Computed values

Q: What does ωB97M-V//r²SCAN+rVV10 give for bis(2,4-dimethylpentadienyl)ruthenium adsorbed on β-Si3N4(0001) with 6.0 OH and 6.0 NH per nm² (1.50 nm² cell) (remark: not checked against measurements; the slab has a lower form)?
A: The non-dissociative adsorption energy (negative if bound) is -1.00 eV.

Q: What does HSE06-D3(BJ)//r²SCAN+rVV10 give for the reaction Ru(tmm)(CO)3 → Ru(tmm)(CO)2* + CO (Ru(tmm)(CO)3 = tricarbonyl(trimethylenemethane)ruthenium) at a full inhibitor layer of 1,2,4-triazole (bound by triazole + OH* → C2H2N3* + H2O; 3.4 per nm²), less one molecule per cell, on non-crystalline SiO₂ with 4.1 surface OH groups per square nanometer (1.45 nm² cell) (remark: not checked against measurements; one patch of a glass that a learned potential made; the slab has a lower form)?
A: The energy of the transition state with respect to the separated reactants is 1.29 eV, the activation energy Ea referenced to the adsorbed state is 1.99 eV, the change in transition-state energy due to the inhibitor (inhibited − uninhibited, most favorable site on each) is 0.35 eV, the reaction energy before product desorption, relative to the separated reactants is 0.98 eV and the reaction energy to the fully separated products, referenced to the separated reactants is 1.26 eV.

Q: What does PBE0-D3(BJ)//ωB97X-D3(BJ) give for the fragmentation of gaseous TaCl₄(OSiH₃) into TaCl₄ and SiH₃O⁻ upon electron capture (remark: not checked against measurements)?
A: The minimum energy thermochemically required for the reaction at 0 K is 1.55 eV.

Task: estimate the r²SCAN+rVV10//rev-vdW-DF2 result for the elementary step HCN* + * → CH* + N* on TaSi₂(101̄2) with Si termination (remark: the same calculation in rev-vdW-DF2 missed its lab check).
Answer: ETS − EIS, with the adsorbed reactant as initial state 0.92 eV and TS energy vs. gas-phase reactant -1.30 eV

Q: What does DFT (PBEsol) give for Mg-Si co-doped wurtzite GaN with 16.7% Mg and 16.7% Si on the cation sites ((0001) film at +2% biaxial strain, one quasi-random Ga32Mg8Si8N48 cell) (remark: not checked against measurements)?
A: The open-circuit LA velocity along c, vL^D is 7.93 km/s.

Task: estimate the optB88-vdW//rev-vdW-DF2 result for the reaction Ir(CH3C(O)CHC(CH2)O)* → Ir* + CH3C(O)CHC(CH2)O* on Si-terminated IrSi(011) (axes b < a < c) (remark: this method puts whole depositions too far uphill).
Answer: ΔE of reaction with adsorbates at infinite separation -0.05 eV

Task: estimate the LAK on r²SCAN geometries result for heavily doped SiGe (F-43m) with 0.926% substitution of Ge by Sn ([Sn] = 2.2×10²⁰ cm⁻³) (ordered alloy, periodic array of neutral dopants, at the undoped r2SCAN lattice, no spin-orbit coupling) (remark: the same calculation in HSE06 missed its lab check).
Answer: calculated change in Eg with doping (host-like valence edge to host-like conduction edge) -0.007 eV

Q: What does HSE06-D3(BJ)//r²SCAN+rVV10 give for the reaction SiHCl(g) + H* → SiH2Cl* (insertion in a surface bond) at a surface Ge atom next to Ge on H/Si(001)-(2×1) (2.36 nm² cell) (remark: not checked against measurements; a lower path may exist)?
A: The Ea (relative to the adsorbed state) is 0.23 eV, the ETS − E(separated reactants) is -0.80 eV and the reverse barrier is 1.95 eV.

Task: estimate the HSE06 on r²SCAN geometries result for an In atom (bonded to 5 O; 3.99 Å from the defect) at an O vacancy holding one H (charge +1; as H on metal; the missing O was bonded to 2 In, 1 Ga and 1 Zn; nearest metals In at 2.0 Å, In at 2.2 Å, Zn at 2.5 Å, Ga at 2.8 Å and Zn at 3.6 Å) in a-InGaZnO (In:Ga:Zn = 5:1:3) (remark: such values missed their lab check, which had only other elements; a learned potential made the glass; the structure isn't a minimum in HSE06).
Answer: ¹¹⁵In C_Q -148 MHz

Task: estimate the DD-r²SCAN result for a vacancy of N in wurtzite GaN (space group P63mc) (in its lowest form at each charge) (remark: not checked against measurements).
Answer: E(0/+1) - E_VBM 3.32 eV, pressure derivative of the (+1/0) level position above the valence-band maximum -5 meV/GPa and rate of change with pressure of EC − ET for the (+1/0) level 42 meV/GPa

Task: estimate the HSE06 on r²SCAN geometries result for an In atom (bonded to 5 O at 2.10 to 2.27 Å) in InGaZnO₄ in the amorphous state (defect-free, quenched sample 3) (remark: such values missed their lab check, which had only other elements; a learned potential made the glass).
Answer: ¹¹⁵In C_Q 97 MHz

Q: What does PW6B95-D3(BJ)//ωB97X-D3(BJ) give for the gas-phase ligand exchange Pt(acac)2 + SiH2Cl2 → Pt(acac)Cl + SiH2ClOC(CH3)(CHC(CH3)(O)) (acac: acetylacetonate) (remark: not checked against measurements)?
A: The enthalpy of the singlet transition state for step 1 of 2 relative to the separated reactants at 298 K is 106.8 kJ/mol.

Q: What does PBE0-D3(BJ)/SMD//B3LYP-D4 with 12 explicit outer waters give for [Fe(H₂O)₆]³⁺(aq) + C₂H₇NO(aq) ⇌ [Fe(C₂H₇NO)(H₂O)₅]³⁺(aq) + H₂O (ligand, in any protonation state: ethanolamine) (remark: the same calculation in ωB97M-V/SMD missed its lab check; the method's mean absolute error on like measurements is 2.2 log units)?
A: The log10 of the complex formation constant at 25 °C is 5.7.

Task: estimate the optB88-vdW//rev-vdW-DF2 result for CH₃CC* → CH₃C* + C* on Ru(101̄1) (remark: not checked against measurements).
Answer: ΔE of reaction with adsorbates at infinite separation -0.75 eV

Task: estimate the scalar-relativistic r²SCAN result for a pair of neutral In and Hg atoms in vacuum (lowest electronic state found, head-on collision, by centre-of-mass energy) (remark: not checked against measurements).
Answer: distance of closest approach at 1000 eV 0.764 Å and distance of closest approach at 3000 eV 0.562 Å

Q: What does PBE0-D3(BJ)//ωB97X-D3(BJ) give for the gas-phase dissociative ionization e⁻ + CClBr2 → CBr2 + Cl⁺ + 2 e⁻ (remark: not checked against measurements)?
A: The minimum energy thermochemically required for the reaction at 0 K is 16.14 eV.